Calculated properties

compound; system; functional; remark; result
bare amorphous HfO2; reaction Ru(PhEt)(Et-chd) → Ru(PhEt)* + Et-chd (Ru(PhEt)(Et-chd) = (1-ethyl-1,4-cyclohexadiene)(ethylbenzene)ruthenium), 1.19 nm² cell, gas at 10 Pa; transition-state theory on r2SCAN+rVV10; "this method missed its lab check on sticking probabilities; a lower path may exist; crowded by its periodic images; one patch of a glass that a learned potential made"; "Arrhenius activation energy of the reaction from the adsorbed state at 250 °C 1.57 eV; log10 of the first-order pre-exponential factor for reaction of the adsorbed species in s⁻¹ at 250 °C 15.1; log10 of the first-order rate constant for reaction of the adsorbed species, in s⁻¹, at 250 °C 0.0; lg(k_rev/s⁻¹), T = 250 °C 1.1; log10 of the reaction probability per surface collision at 250 °C -2.9"
bare TiN(100); "MoCl5 adsorbed on a full inhibitor layer of diethyl disulfide (bound by Et2S2 → 2 C2H5S*; 2.8 per nm²), 1.78 nm² cell, gas at 10 Pa"; transition-state theory on r2SCAN+rVV10; "not checked against measurements; its electronic state is in doubt; the adsorbed precursor is ionized, so this holds only at about one per cell; with estimated vibrations"; log10 θ_eq of the intact molecule at 400 °C, neglecting reactions -2.0
bare W(110); "reaction [C6H5N]H* + Al(iBu)3 → [C6H5N]Al(iBu)2* + isobutane (Al(iBu)3 = triisobutylaluminium) at a full inhibitor layer of aniline (bound by aniline → C6H6N* + ½ H2; 2.7 per nm²), 1.48 nm² cell, gas at 10 Pa"; transition-state theory on r2SCAN+rVV10; "not checked against measurements; with estimated vibrations"; "log10(net TOF / s⁻¹) at 150 °C, without competing reactions -0.4; log10(net TOF / s⁻¹) at 250 °C, without competing reactions 0.6; log10(net TOF / s⁻¹) at 350 °C, without competing reactions 0.0"
bare Cu(111); "reaction AlCl3 → AlCl2* + Cl* at a full inhibitor layer of aniline (bound by aniline → C6H6N* + ½ H2; 5.4 per nm²), 1.48 nm² cell, gas at 10 Pa"; transition-state theory on rev-vdW-DF2//r2SCAN+rVV10; "not checked against measurements; an inhibitor lifts off the surface, over an unknown barrier; from a constrained structure, not a true saddle; includes a rearrangement of the surface; the product can fall back, so it assumes a further step that takes 1 s; the top may be a constrained point on the way into the layer; with estimated vibrations"; "log10(net TOF / s⁻¹) at 150 °C, without competing reactions -6.5; log10(net TOF / s⁻¹) at 250 °C, without competing reactions -7.5; log10(net TOF / s⁻¹) at 350 °C, without competing reactions -8.1"
Ru (0001), bare; "reaction Ir(acac)3 → C15H20IrO6* + H* (by C-H scission; Ir(acac)3 = tris(acetylacetonato)iridium), 1.57 nm² surface unit cell, gas-phase pressure of 10 Pa"; transition-state theory on rev-vdW-DF2//r2SCAN+rVV10; "this method missed its lab check on sticking probabilities; crowded by its periodic images; the adsorbed molecule has a nearly broken bond"; "Arrhenius activation energy of the reaction from the adsorbed state at 250 °C 1.00 eV; log10 of the first-order rate constant for reaction of the adsorbed species, in s⁻¹, at 250 °C 3.6"
a-SiO2 with a surface OH coverage of 4.1 per nm²; "reaction O-[C5H10F3Si]* + Ru(EtCp)2 → O-Ru(EtCp)* + [C5H10F3Si]EtCp (Ru(EtCp)2 = bis(ethylcyclopentadienyl)ruthenium) at a full inhibitor layer of (dimethylamino)dimethyl(3,3,3-trifluoropropyl)silane (bound by SiMe2(C2H4CF3)(NMe2) + H* → SiC5H10F3* + C2H7N; 2.1 per nm²), less one molecule per cell,, 1.45 nm² periodic slab model"; optB88-vdW//r2SCAN+rVV10; "not checked against measurements; a higher saddle may lie on the way; an unconfirmed saddle; one patch of a glass that a learned potential made; the slab has a lower form"; "apparent activation energy relative to the separated reactants 2.26 eV; activation energy E_a referenced to the adsorbed state 3.74 eV"